formula & case & method & ground-state Bader charge of Si [e] & Bader charge difference Δq of Si (defective minus pristine crystal) [e] \\
\hline
4H-silicon carbide & nearest-neighbor B_C–Cl_C pair, 4H polytype, charge 0, on the C site with 4 Si at 1.88 to 1.90 Å and the C site with 4 Si at 1.89 Å, atom: Si with 2 C at 1.83 to 1.84 Å, 1 B at 1.85 Å and 1 Cl at 2.30 Å, 1.9 Å from the defect & r²SCAN & 2.48 & -0.25 \\